At the r²SCAN level, GeIr$_2$Li$_6$ in R-3m shows a quadrupole coupling size (Ge) of 87.6 MHz and a highest NQR line (Ge) of 14.6 MHz. At the r²SCAN level, CaS$_4$ScY$_2$ in P2/m shows a quadrupole coupling size (Sc) of 0.828 MHz and a highest NQR line (Sc) of 0.160 MHz.